First-principles data

1. monoclinic TlHfS2Cl (P21/m, no. 11), +3% uniaxial strain along [010]: HSE06 calculated direct gap Eg,dir 2.270 eV